Calculated properties

V5MoFe4 (space group P4/mmm), (110) surface, 8.2 Å film | DFT (PBEsol) | DOS near EF (about ±0.2 eV): 0.972 states/eV per atom | largest local spin magnetic moment μ_spin: 0.000 μ_B
Sr2PdCuAs2 (space group P-6m2), (11-20) surface, 8.4 Å film | DFT (PBEsol) | DOS near EF (about ±0.2 eV): 0.560 states/eV per atom
ZnZr₆Sb₂(101̄0) surface (space group P6̄2m), 6.6 Å thick film | r2SCAN meta-GGA | DOS near EF (about ±0.2 eV): 1.338 states/eV per atom
Mo₄W₃Nb₂(101̄0) surface (space group P3̄m1), 7.7 Å thick film | HISS+SOC | DOS near EF (about ±0.2 eV): 0.537 states/eV per atom
TiAsS₄ (space group P2/m) | r2SCAN+D3(BJ) | DOS near EF (about ±0.2 eV): 0.329 states/eV per atom
Pt₄La₄Sr, slab cut parallel to the (100) plane, film thickness ~10 Å, plane indexed on the ordered lattice, Sc replacing the outermost La atoms | v2-sregTM | DOS near EF (about ±0.2 eV): 0.725 states/eV per atom
Al₅NiPd₄(110) surface (space group P4/mmm), 6.3 Å thick film | HSE06 hybrid DFT | DOS near EF (about ±0.2 eV): 0.322 states/eV per atom
TiHfSi(101̄0) surface (space group P6̄2m), 12.0 Å thick film | DFT (PBEsol) | DOS near EF (about ±0.2 eV): 0.898 states/eV per atom
SnAu₂In₂(0001) surface (space group P3̄m1), 12.8 Å thick film | r2SCAN meta-GGA (remark: doubtful) | DOS near EF (about ±0.2 eV): 0.392 states/eV per atom
Sn₂CuCo(112̄0) surface (space group P6̄m2), 4.0 Å thick film | DFT (PBEsol) | DOS near EF (about ±0.2 eV): 0.632 states/eV per atom
Al₃PtHf₃Ge₂(101̄0) surface (space group P6̄2m), 5.9 Å thick film | DFT (PBEsol) | DOS near EF (about ±0.2 eV): 0.636 states/eV per atom
MnSn₂Te₄(100) surface (space group C2/m), 13.5 Å thick film | r2SCAN meta-GGA | DOS near EF (about ±0.2 eV): 0.373 states/eV per atom | near-EF spin polarization: 25.14 % | largest local spin magnetic moment μ_spin: 3.983 μ_B
SrPt2CuSi2, (10-10) film, about 11 Å thick (on the ordered crystal's own axes), with Pd for the outermost Pt | SG4 (remark: doubtful) | DOS near EF (about ±0.2 eV): 0.360 states/eV per atom
Fe4CoSi, (101) film, about 11 Å thick (on the ordered crystal's own axes) | AM05 | DOS near EF (about ±0.2 eV): 0.736 states/eV per atom | near-EF spin polarization: -25.06 % | largest local spin magnetic moment μ_spin: 3.078 μ_B
Os₂B₃(101̄0) surface (space group P6₃/mmc), 5.1 Å thick film | r2SCAN+SOC (remark: doubtful) | DOS near EF (about ±0.2 eV): 0.403 states/eV per atom
Ga₂AgRhLa(100) surface (space group P4/nmm), 8.6 Å thick film | r2SCAN+D3(BJ)-ATM+SOC | DOS near EF (about ±0.2 eV): 0.655 states/eV per atom
InNiCoSb (space group P2₁) | DFT-LDA | DOS near EF (about ±0.2 eV): 0.614 states/eV per atom
MoTi₂HfN₄(112̄0) surface (space group P3̄m1), 4.4 Å thick film | r2SCAN meta-GGA | DOS near EF (about ±0.2 eV): 0.731 states/eV per atom
Mn3Co3Si2 (space group R3m), (11-20) surface, 3.9 Å film | r2SCAN meta-GGA | DOS near EF (about ±0.2 eV): 0.428 states/eV per atom | largest local spin magnetic moment μ_spin: 4.021 μ_B
Y3RhIn2Al3 (space group P-62m) | optB88-vdW (remark: doubtful) | DOS near EF (about ±0.2 eV): 0.415 states/eV per atom
Fe₂Ce₂O₃S₂(100) surface (space group I4/mmm), 7.8 Å thick film | DFT (PBEsol) (remark: doubtful) | DOS near EF (about ±0.2 eV): 1.346 states/eV per atom
RhTi₂(001) surface (space group Cmcm), 8.7 Å thick film | DFT (PBEsol) | DOS near EF (about ±0.2 eV): 1.149 states/eV per atom
PdCo₄Mn(110) surface (space group P2/m), 6.6 Å thick film | DFT (PBEsol) | DOS near EF (about ±0.2 eV): 1.029 states/eV per atom | near-EF spin polarization: -66.36 % | largest local spin magnetic moment μ_spin: 3.716 μ_B
MgNbCo2, (110) film, about 11 Å thick, with Ga for the outermost Mg | DFT-LDA | DOS near EF (about ±0.2 eV): 0.902 states/eV per atom | largest local spin magnetic moment μ_spin: 0.000 μ_B